c-Si, scandium substitutional, charge 0, spin 1/2, about Cs symmetry, nucleus: Si with 4 Si at 2.35 to 2.36 Å, 3.39 Å from the atom with the most spin, mean of 3 alike / DD-PBE0 on HSE06 geometries (remark: sensitive to the k-mesh) / Voronoi spin population of the atom: 0.032 electrons
β-SiC, carbon self-interstitial, 3C polytype, charge 0, spin 1, about D2d symmetry, nucleus: Si with 4 C at 1.78 to 1.89 Å, 1.78 Å from the atom with the most spin, mean of 4 alike / DD-PBE0 on HSE06 geometries / Voronoi spin population of the atom: 0.055 electrons